With PET-OMAD-S (machine-learned potential), we obtain for In at the Sn position in rhombohedral SnCdSeTe (R3m, No. 160) (1 in 7) (remark: doubtful: it includes the strain energy of another functional's geometry) an energy of substitution of 0.07 eV.
With r2SCAN, we obtain for O substituting for C (site 1 of 2) in HfTa2C3 (C2/m) (1 in 15) an energy of substitution of -2.74 eV.
With PBE+rVV10L, we obtain for Bi substituting for Cd in CdSnS3 (R-3) (1 in 6) (remark: doubtful: it includes the strain energy of another functional's geometry) an energy of substitution of 0.82 eV.
Calculations on O at the N position in trigonal Ca2NCl (calcium nitride chloride) (P-3m1, No. 164) (1 in 9) with SevenNet-l3i5 (machine-learned potential) yield an energy of substitution of -3.58 eV.